Simulation summary

At the vdW-DF2 level, TaTiS₂Se₂ [P3m1] (remark: doubtful: it includes the strain energy of another functional's geometry) shows an enthalpy of formation of -1.00 eV/atom.
According to PBE+U, BST50 (BaSrTi₂O₆) [R3m] (remark: doubtful) has a hole effective mass (harmonic mean over directions) of 1.329 m₀.
At the r2SCAN level, TiVO₄ [Pc] shows a density of states within about 0.4 eV of the Fermi energy of 0.261 states/eV per atom, a spin polarization around the Fermi energy of 99.67 % and a largest local spin magnetic moment μ_spin of 1.040 μB.
At the PBE level, Ge₉Si₅ [R3m] ((0001)-plane biaxial strain: -0.8%) shows an elastic strain energy of 1.602 meV per atom and an avg. in-plane stress (+ = tension) of -1.446 GPa.